Formula  Space group  System  Method  Remark  Result
MoZrN2(11-20) surface  P-6m2, #187  6.0 Å thick film  PBE  -  electronic density of states near the Fermi level (within about 0.2 eV) 0.915 states/eV per atom
B20 rhodium germanide  -  -  PBE  doubtful  electronic density of states near the Fermi level (within about 0.2 eV) 0.212 states/eV per atom
CaF2-type platinum dialuminide(111) surface  -  17.0 Å thick film  PBE  -  electronic density of states near the Fermi level (within about 0.2 eV) 0.416 states/eV per atom
cupric oxide (CuO)  P4_2/mmc, #131  -  LDA  -  electronic density of states near the Fermi level (within about 0.2 eV) 0.555 states/eV per atom; mean Fermi velocity ⟨vF⟩ 3.005 10⁵ m/s
CrW2NbP2(110) surface  P4mm, #99  4.5 Å thick film  PBEsol  doubtful  electronic density of states near the Fermi level (within about 0.2 eV) 0.652 states/eV per atom
PtCu2  Immm  (010) surface, 9.2 Å film  PBE  -  electronic density of states near the Fermi level (within about 0.2 eV) 0.576 states/eV per atom
Al2InP3  P3m1, #156  nanosheet, thickness of 2 layers  rVV10  -  electronic density of states near the Fermi level (within about 0.2 eV) 0.475 states/eV per atom
HfTiGeSi3  -  (100) film, about 9 Å thick (on the ordered crystal's own axes)  LDA  -  electronic density of states near the Fermi level (within about 0.2 eV) 0.475 states/eV per atom
Ti2GeSi3  C2221  (110) surface, 6.0 Å film  PBE  -  electronic density of states near the Fermi level (within about 0.2 eV) 0.778 states/eV per atom
Au3CuSn4  C2/m  (100) surface, 5.4 Å film  PBEsol+D3(BJ)  -  electronic density of states near the Fermi level (within about 0.2 eV) 0.452 states/eV per atom
TiNbSi2  Cmmm  -  PBEsol  -  electronic density of states near the Fermi level (within about 0.2 eV) 0.537 states/eV per atom; mean Fermi velocity ⟨vF⟩ 4.232 10⁵ m/s
L11 CuNi(10-10) surface  -  5.8 Å thick film  PBE  -  electronic density of states near the Fermi level (within about 0.2 eV) 1.084 states/eV per atom; maximum site-projected spin moment 0.641 Bohr magnetons
SnSi2(100) surface  I4/mmm, #139  8.3 Å thick film  PBE  doubtful  electronic density of states near the Fermi level (within about 0.2 eV) 0.537 states/eV per atom
Hf2ZrC3  Immm  (001) surface, 9.8 Å film  r²SCAN  -  electronic density of states near the Fermi level (within about 0.2 eV) 0.298 states/eV per atom
orthorhombic cobalt monophosphide(001) surface  -  13.7 Å thick film  PBE  -  electronic density of states near the Fermi level (within about 0.2 eV) 0.435 states/eV per atom
Al2Cu  C2/m  (001) surface, 9.0 Å film  PBEsol  -  electronic density of states near the Fermi level (within about 0.2 eV) 0.343 states/eV per atom
Al3NiRu2(010) surface  Cmmm, #65  18.5 Å thick film  PBEsol  -  electronic density of states near the Fermi level (within about 0.2 eV) 0.362 states/eV per atom
silver (Ag)  -  (111) slab, 21.5 Å thick film  SCC-DFTB (tight binding)  -  electronic density of states near the Fermi level (within about 0.2 eV) 0.333 states/eV per atom
In2Au(100) surface  P4/nmm, #129  7.1 Å thick film  PBEsol  -  electronic density of states near the Fermi level (within about 0.2 eV) 0.420 states/eV per atom
Mn2SbPSe6  R3  sheet, 1 layer  r²SCAN  -  electronic density of states near the Fermi level (within about 0.2 eV) 0.251 states/eV per atom; spin polarization ratio near the Fermi energy 99.46 %; maximum site-projected spin moment 3.978 Bohr magnetons
C54 titanium disilicide(001) surface  Fddd, #70  10.7 Å thick film  PBE  -  electronic density of states near the Fermi level (within about 0.2 eV) 0.613 states/eV per atom
TaMoN  P4/nmm  -  PBE  -  electronic density of states near the Fermi level (within about 0.2 eV) 0.260 states/eV per atom
VTiSe2Te2  Pm, #6  nanosheet, thickness of 2 layers  PBE+D3(BJ)  -  electronic density of states near the Fermi level (within about 0.2 eV) 0.543 states/eV per atom; spin polarization ratio near the Fermi energy 41.78 %; maximum site-projected spin moment 1.254 Bohr magnetons
MnVP(100) surface  P4/nmm, #129  8.7 Å thick film  revPBE  doubtful  electronic density of states near the Fermi level (within about 0.2 eV) 0.834 states/eV per atom; spin polarization ratio near the Fermi energy -9.47 %; maximum site-projected spin moment 3.202 Bohr magnetons